Calculated properties

bixbyite In2O3 (Ia-3), Be dopant on an In site, C2-symmetric In site, charge -1, Be relaxed off the site, no free-carrier scattering, 1e20 defects/cm³ by HSE06 (partly with r2SCAN force constants) + T-matrix and Boltzmann transport (remark: the same calculation in r2SCAN missed its lab check on dopants that give free carriers; the defect's scattering is probably a little low) => lattice thermal conductivity κ_L at 200 K 17.1 W m⁻¹ K⁻¹, lattice thermal conductivity κ_L at 400 K 8.25 W m⁻¹ K⁻¹, lattice thermal conductivity κ_L at 600 K 5.75 W m⁻¹ K⁻¹
Ge, Mg substitutional, charge -2, no free-carrier scattering, 1e20 defects/cm³ by HSE06 (partly with r2SCAN force constants) + T-matrix and Boltzmann transport (remark: the same calculation in r2SCAN missed its lab check on dopants that give free carriers) => lattice thermal conductivity κ_L at 200 K 53.0 W m⁻¹ K⁻¹, lattice thermal conductivity κ_L at 400 K 30.4 W m⁻¹ K⁻¹, lattice thermal conductivity κ_L at 600 K 21.5 W m⁻¹ K⁻¹
beta-SiC, Nb dopant on a Si site, charge +1, no free-carrier scattering, 1e20 defects/cm³ by r2SCAN + T-matrix and Boltzmann transport (remark: this method missed its lab check on dopants that give free carriers; the defect's scattering is probably a little low; may not be converged in the phonon mesh) => lattice thermal conductivity κ_L at 200 K 291 W m⁻¹ K⁻¹, lattice thermal conductivity κ_L at 400 K 169 W m⁻¹ K⁻¹, lattice thermal conductivity κ_L at 600 K 121 W m⁻¹ K⁻¹
beta-Si3N4, B dopant on a N site, 2c (on the threefold axis) N site, neutral, B relaxed off the site, 1e20 defects/cm³, averaged over directions by HSE06 (partly with r2SCAN force constants) + T-matrix and Boltzmann transport (remark: the same calculation in r2SCAN missed its lab check; this method makes the pure crystal's conductivity far too high) => lattice thermal conductivity κ_L at 200 K 211 W m⁻¹ K⁻¹, lattice thermal conductivity κ_L at 400 K 98.3 W m⁻¹ K⁻¹, lattice thermal conductivity κ_L at 600 K 64.8 W m⁻¹ K⁻¹
cubic BN, P at an interstitial site, charge +1, no free-carrier scattering, 1e20 defects/cm³ by HSE06 (partly with r2SCAN force constants) + T-matrix and Boltzmann transport (remark: the same calculation in r2SCAN missed its lab check on dopants that give free carriers; the defect's scattering is probably a little low) => lattice thermal conductivity κ_L at 200 K 388 W m⁻¹ K⁻¹, lattice thermal conductivity κ_L at 400 K 236 W m⁻¹ K⁻¹, lattice thermal conductivity κ_L at 600 K 211 W m⁻¹ K⁻¹
wurtzite AlN (P63mc), B on Al's site, neutral, 1e20 defects/cm³, averaged over directions by PBEsol (partly with r2SCAN force constants) + T-matrix and Boltzmann transport (remark: the same calculation in r2SCAN missed its lab check) => lattice thermal conductivity κ_L at 200 K 413 W m⁻¹ K⁻¹, lattice thermal conductivity κ_L at 400 K 164 W m⁻¹ K⁻¹, lattice thermal conductivity κ_L at 600 K 104 W m⁻¹ K⁻¹
c-BP, H at an interstitial site, charge -1, no free-carrier scattering, 1e20 defects/cm³ by HSE06 (partly with r2SCAN force constants) + T-matrix and Boltzmann transport (remark: the same calculation in r2SCAN missed its lab check on dopants that give free carriers; from a small supercell, whose images affect the defect strongly) => lattice thermal conductivity κ_L at 200 K 578 W m⁻¹ K⁻¹, lattice thermal conductivity κ_L at 400 K 232 W m⁻¹ K⁻¹, lattice thermal conductivity κ_L at 600 K 152 W m⁻¹ K⁻¹
diamond cubic Si (Fd-3m), Ni on Si's site, neutral, 1e20 defects/cm³ by r2SCAN + T-matrix and Boltzmann transport (remark: this method missed its lab check; the change in the bonds probably reaches beyond the atoms calculated; rough, as its electronic state depends on the k-points; rough, as an atom is too loosely held to be harmonic) => lattice thermal conductivity κ_L at 200 K 45.6 W m⁻¹ K⁻¹, lattice thermal conductivity κ_L at 400 K 32.6 W m⁻¹ K⁻¹, lattice thermal conductivity κ_L at 600 K 25.8 W m⁻¹ K⁻¹